DFT results

| Compound | System | Theory | ²⁷Al C_Q [MHz] | Site spin magnetisation (Voronoi-cell integration) [electrons] |
|---|---|---|---|---|
| α-Al2O3 | nitrogen replacing oxygen complexed with nitrogen replacing oxygen, charge +2, spin 1, about C1 symmetry, nucleus: Al with 5 O at 1.85 to 1.97 Å and 1 N at 2.01 Å, 2.79 Å from the atom with the most spin | r2SCAN on HSE06 geometries | 3.35 | 0.034 |